According to PBEsol, trigonal Nb4Pb2SrBa2O15 (space group P3m1) (remark: doubtful: the cell and its end members may not have kept one structure) has a formation energy referenced to the P3m1 phases of Ba3Pb2Nb4O15 and Sr3Pb2Nb4O15 of -0.683 meV per atom.